{"formula": "Sr2ZnP2", "sg": "Cmc21", "case": "Tb on Sr's site, site 4a at 0 0.03 0", "xc": "HSE06", "remark": "4f levels left out", "(0/+) donor level above the valence band [eV]": 1.52, "donor ionization energy (0/+) [eV]": 0.02}
{"formula": "monoclinic ZrO2", "case": "nearest-neighbor Ga_Zr–F_i pair", "xc": "r²SCAN", "(2-/0) transition level above the valence band [eV]": 1.23}